Calculated properties

zinc-blende InP (space group F-43m), vacancy of P next to interstitial H, charge +1, spin 1/2, about Cs symmetry, nucleus: In with 4 P at 2.56 to 2.57 Å, 4.26 Å from the atom with the most spin by HSE (remark: this charge is never the stable one; the isotropic part lacks core polarization) → ¹¹⁵In hyperfine A-tensor eigenvalue with the smallest absolute value 109 MHz, intermediate-magnitude principal value of the ¹¹⁵In hyperfine tensor 111 MHz, largest-magnitude principal value of the ¹¹⁵In hyperfine tensor 128 MHz